First-principles data

| crystal | space group | case | method | remark | surface energy [J/m²] |
|---|---|---|---|---|---|
| YRhBi2 | P4/nmm | (100) surface, 9.0 Å film | r2SCAN+SOC | - | 0.61 |
| PbZr2C | P6_3/mmc | (11-20) surface, film 8.4 angstroms in thickness | DFT-HSE06 | doubtful: it includes the strain energy of another functional's geometry | 1.90 |